Simulation summary

formula & space group & method & result \\
\hline
Sn$_2$GeS$_4$ & No. 11 & r²SCAN+rVV10 & average Bader charge of Sn 1.10 e; average Bader charge of Ge 1.40 e; average Bader charge of S -0.90 e \\
SrAu$_2$Zn & No. 62 & r²SCAN & average Bader charge of Sr 1.42 e; average Bader charge of Au -0.86 e; average Bader charge of Zn 0.31 e \\
NaTlPtO$_4$ & No. 74 & r²SCAN & average Bader charge of Na 0.89 e; average Bader charge of Tl 1.50 e; average Bader charge of Pt 1.62 e; average Bader charge of O -1.00 e \\
Sc$_2$ZrIr$_3$ & No. 65 & r²SCAN & average Bader charge of Sc 1.63 e; average Bader charge of Zr 1.77 e; average Bader charge of Ir -1.68 e \\